Computed values

| Formula | Space group | Functional | Result |
|---|---|---|---|
| LiNaRb<sub>2</sub>Te<sub>2</sub> | P4/nmm, no. 129 | r2SCAN+rVV10 | ρ 3.69 g/cm³; energy above the convex hull of competing phases 3 meV per atom; crystal binding energy relative to isolated atoms 2.80 eV/atom |
| K<sub>3</sub>Te<sub>2</sub>Se | P-62m, no. 189 | DFT-HSE06 | calculated minimum direct band gap 1.72 eV |
| Cu6I5Cl | P3m1 | r2SCAN+rVV10 | ΔE<sub>f</sub> -0.23 eV/atom |
| SrBaK<sub>2</sub>As<sub>2</sub> | Pmc2<sub>1</sub>, no. 26 | r2SCAN+rVV10 | net magnetic moment μ 0.00 μB per atom |